{"formula": "Mo on Al's site near the interface of amorphous Al2O3 on amorphous InGa3Zn2O8", "case": "0.0 Å into the amorphous InGa3Zn2O8 from interface 1, at a site bonded to 5 O", "xc": "DFT-HSE06", "remark": "one site in one model", "net magnetic moment (spin only) in charge state +3 [μ_B]": 0.00, "d(Mo–O), shortest bond of the Mo atom, q = +3 [angstrom]": 1.786, "q_IAO(Mo), charge state +3 [e]": 1.96}
{"formula": "hydroxylated α-Al2O3(0001) surface with 15.3 nm⁻² of bridging OH", "case": "reaction O-H* + SiH3Cl → O-SiH3* + HCl (first ligand exchange), 1.37 nm² surface cell", "xc": "transition-state theory on RPBE//r²SCAN+rVV10", "remark": "r2SCAN+rVV10 missed its lab check on barriers", "log_10 r for barrier crossing from the gas phase (r in s⁻¹ per unoccupied site, p = 1 Torr, T = 100 °C)": -14.3, "log_10 r for barrier crossing from the gas phase (r in s⁻¹ per unoccupied site, p = 1 Torr, T = 200 °C)": -11.0, "log_10 r for barrier crossing from the gas phase (r in s⁻¹ per unoccupied site, p = 1 Torr, T = 300 °C)": -8.9, "log_10 r for barrier crossing from the gas phase (r in s⁻¹ per unoccupied site, p = 1 Torr, T = 400 °C)": -7.3}
{"formula": "a-In-Zn-O (cation ratio In:Zn = 2:1)", "case": "O atom (bonded to 2 In and 2 Zn; 3.66 Å from the defect) at interstitial H (charge -1; as H on metal; nearest metals Zn at 1.7 Å, In at 2.1 Å, In at 2.2 Å, In at 3.0 Å and In at 3.0 Å)", "xc": "HSE06 on r²SCAN geometries", "remark": "such values missed their lab check; a learned potential made the glass; usually not the lowest form at this charge", "¹⁷O NMR quadrupolar coupling parameter C_Q [MHz]": -2.54}
{"formula": "a-Ga-Zn-O (cation ratio Ga:Zn = 1:2)", "case": "O atom (bonded to 1 Ga and 3 Zn at 1.87 to 2.08 Å), sample 5, generated by quenching, no defect introduced", "xc": "LAK on r²SCAN geometries", "remark": "such values missed their lab check; a learned potential made the glass", "¹⁷O NMR quadrupolar coupling parameter C_Q [MHz]": -3.51}
{"formula": "initially bare Ir(111), after adsorbing 1.3 O per nm²", "case": "reaction 1/2 O2(g) → O(surface), 0.76 nm² cell", "xc": "RPBE//r²SCAN+rVV10", "remark": "r2SCAN+rVV10 missed its lab check", "mean ΔE_rxn from zero up to this coverage [eV]": -1.46}
{"formula": "CH3 on Ru(0001) with 2.9 preadsorbed CH2CHCH2 per nm²", "case": "1.02 nm² surface supercell", "xc": "rev-vdW-DF2", "shortest C-Ru distance (adsorbate C, surface Ru) [angstrom]": 2.27, "C-H bond length of the adsorbed species [angstrom]": 1.12}
{"formula": "a-In-Ga-O (cation ratio In:Ga = 1:2)", "case": "Ga atom (neighbours O at 1.79, 1.85, 1.86 and 1.99 Å; nearest metal Ga at 2.84 Å; 2.8 Å from the defect) at an O vacancy (charge +2; the missing O was bonded to 3 Ga; nearest metals Ga at 1.8 Å, Ga at 2.1 Å, Ga at 2.8 Å, In at 3.1 Å and Ga at 3.5 Å)", "xc": "LAK ΔSCF on r²SCAN geometries", "remark": "not checked against measurements; a learned potential made the glass; without the cell's charged background, about 0.2 eV higher per unit of positive charge", "Ga 2p XPS binding energy shift vs. the mean over Ga atoms in the defect-free film [eV]": 0.00}
{"formula": "In substituting for As near the interface between HfO2 and In-terminated InAs(001)", "case": "1.1 Å into the InAs from interface 2, the lower cation-terminated (001) face of InAs against HfO2, at a site bonded to 4 In", "xc": "HISS", "remark": "one site in one model; a metastable level in HSE06; includes a wider rearrangement of the stack; not converged with the cell's size; its depth differs with its charge; the same calculation in HSE06 missed its lab check", "energy of the +2/+1 transition level relative to the valence-band edge of InAs [eV]": 0.50}
{"formula": "fluorinated ZnO(10-10) (wurtzite) with F at 11.9 per nm²", "case": "surface Zn atom (bonded to 2 O and F, and to F of the adsorbate; 2.6 Å below the adsorbate-free surface's top heavy atom) beside intact adsorbed MoF6, surface coverage 0.75 nm⁻²", "xc": "r²SCAN ΔSCF on r²SCAN+rVV10 geometries", "remark": "its lab check passed, but had no case like this; the surface is metastable, as it has a lower form; partly dissociated, with a bond stretched by over 18%; at best metastable, as a reacted form is lower; a bond of the surface opens", "XPS chemical shift of Zn 2p3/2 from the substrate component [eV]": 0.93, "Zn 2p3/2 core-level shift excluding final-state screening, relative to the same line of the substrate [eV]": 0.48, "core-hole screening contribution to the Zn 2p3/2 BE shift relative to the substrate signal [eV]": 0.45}
{"formula": "amorphous Ga2O3", "case": "Ga atom (neighbours O at 1.85, 1.89 and 1.95 Å; H at 1.67 Å; nearest metal Ga at 2.95 Å; 1.52 Å from the defect) at an O vacancy holding one H (charge 0; as H on metal; the missing O was bonded to 3 Ga; nearest metals Ga at 1.5 Å, Ga at 1.7 Å, Ga at 2.7 Å, Ga at 2.8 Å and Ga at 3.4 Å)", "xc": "DFT-r2SCAN", "remark": "a learned potential made the glass; this form is never the stable one in HSE06", "s-channel spin population in the atom's projector augmented-wave sphere [electrons]": 0.002, "atomic p spin population (PAW sphere) [electrons]": 0.021, "atomic d spin population ρd within the PAW radius [electrons]": 0.018}
{"formula": "freestanding ZrO2 thin film with (111) surfaces and 5 cation layers derived from the cubic P-43m structure", "case": "biaxial strain -4.5%, clean termination, constrained to the original symmetry", "xc": "r²SCAN+rVV10", "remark": "not checked against measurements; keeps its phase only while its symmetry is held", "surface energy σ (mean of both faces, relative to the equally strained crystal) [J/m2]": 1.00, "formation energy from unstrained monoclinic (P21/c) bulk [meV per cation]": 457.2, "E − E_min (E_min: lowest energy found for this film) [meV per cation]": 37, "electron potential energy in vacuum outside the positive polar surface minus that outside the negative one [eV]": 0.36}
{"formula": "polar orthorhombic (Pca21) ZrO2 with Sc on 6.25% of the cation sites and Mo on 3.12% of the cation sites", "case": "stress-free, one quasi-random Zr29Sc2MoO64 cell, uniform polarization reversal through the tetragonal structure", "xc": "DFT (LDA)", "remark": "the same calculation in r2SCAN+rVV10 missed its lab check; real films switch at far lower fields", "Ec (intrinsic, max. path slope, forward) [MV/cm]": 9.6, "intrinsic coercive field from max. dE/dP along the path, backward switching [MV/cm]": 10.2}